Computed values

According to RPBE at r2SCAN's lattice, Mg on Hf's site in HfZrO4 (space group Pc) (polar orthorhombic phase, Hf and Zr in alternate (001) planes, charge -2, C1 symmetry) has a mean separation of the defect's magnesium atom from 3 neighbouring oxygen atoms of 2.112 Å.